Simulation summary

Ba$_2$Cd$_3$Bi$_4$ (Cmce) | r²SCAN+rVV10 | shear modulus: 19 GPa | Young's modulus E: 50 GPa
YZr$_3$N (Pmn2$_1$) | r²SCAN | shear modulus: 45 GPa | Young's modulus E: 117 GPa
AgScP$_2$Se$_6$ (P-31c) | r²SCAN+D4 | shear modulus: 15 GPa | Young's modulus E: 37 GPa
lithium cadmium vanadate (LiCdVO$_4$) (Cmcm) | r²SCAN | shear modulus: 38 GPa | Young's modulus E: 101 GPa
CaCo$_2$Si$_3$ (I4/mmm) | r²SCAN | shear modulus: 69 GPa | Young's modulus E: 175 GPa
IrCu$_3$ (Pnma) | r²SCAN | shear modulus: 70 GPa | Young's modulus E: 188 GPa
Ni$_7$PdSi$_8$ (P-1) | r²SCAN | shear modulus: 84 GPa | Young's modulus E: 219 GPa
KGd(CO$_3$)$_2$ (C2/c) | r²SCAN+rVV10 | shear modulus: 26 GPa | Young's modulus E: 67 GPa
Co$_2$AlSi (Fm-3m) | r²SCAN | shear modulus: 123 GPa | Young's modulus E: 312 GPa
LiGe3SbTe5 (R3m) | r²SCAN | shear modulus: 14 GPa | Young's modulus E: 38 GPa
VMo$_3$Sb$_4$O$_4$F$_{36}$ (P1) | r²SCAN+rVV10 | shear modulus: 11 GPa | Young's modulus E: 27 GPa
trigonal Bi$_2$Ge$_2$Te$_5$ | r²SCAN+D4 | shear modulus: 23 GPa | Young's modulus E: 55 GPa
AgHg$_8$Zn$_3$Se$_{12}$ (P1) | r²SCAN+rVV10 | shear modulus: 13 GPa | Young's modulus E: 37 GPa
CdC5N4H5Cl3 (P21/c) | r²SCAN+rVV10 | shear modulus: 8 GPa | Young's modulus E: 21 GPa
TbFe6Sn6 (Cmcm) | r²SCAN | shear modulus: 66 GPa | Young's modulus E: 163 GPa
CdInBr$_3$ (Pnma) | r²SCAN+rVV10 | shear modulus: 10 GPa | Young's modulus E: 27 GPa
Ti$_3$N$_2$ (Immm) | r²SCAN+rVV10 | shear modulus: 135 GPa | Young's modulus E: 337 GPa
SmCuPb (P6$_3$mc) | r²SCAN | shear modulus: 48 GPa | Young's modulus E: 119 GPa
Sc$_3$AgS (Pnma) | r²SCAN | shear modulus: 35 GPa | Young's modulus E: 91 GPa
Cu8Ge (Cmcm) | r²SCAN+rVV10 | shear modulus: 54 GPa | Young's modulus E: 145 GPa
Y$_4$Mo$_4$O$_{11}$ (Pbam) | r²SCAN+rVV10 | shear modulus: 78 GPa | Young's modulus E: 205 GPa
Ba$_3$Ta$_2$S$_7$ (I4/mmm) | r²SCAN+rVV10 | shear modulus: 41 GPa | Young's modulus E: 104 GPa
rhombohedral KNbO3 (R3m) | r²SCAN | shear modulus: 41 GPa | Young's modulus E: 111 GPa
Bi$_4$Sb$_2$S$_9$ (C2/c) | r²SCAN+rVV10 | shear modulus: 9 GPa | Young's modulus E: 23 GPa
BaPt$_2$ (Fd-3m) | r²SCAN | shear modulus: 42 GPa | Young's modulus E: 112 GPa
Cu$_3$AlS$_4$ (I-42m) | r²SCAN | shear modulus: 24 GPa | Young's modulus E: 66 GPa
Er$_4$SiSe$_3$ (I4/mmm) | r²SCAN+rVV10 | shear modulus: 56 GPa | Young's modulus E: 138 GPa
UCo$_2$Si$_2$ (I4/mmm) | r²SCAN | shear modulus: 96 GPa | Young's modulus E: 239 GPa
Nb$_5$InC$_2$ (Immm) | r²SCAN | shear modulus: 83 GPa | Young's modulus E: 220 GPa
Ba4PbO6 (R-3c) | r²SCAN | shear modulus: 36 GPa | Young's modulus E: 94 GPa
CrTiN$_2$ (R-3m) | r²SCAN+rVV10 | shear modulus: 197 GPa | Young's modulus E: 480 GPa
P2-NaCoO2 (P63/mmc) | r²SCAN | shear modulus: 96 GPa | Young's modulus E: 239 GPa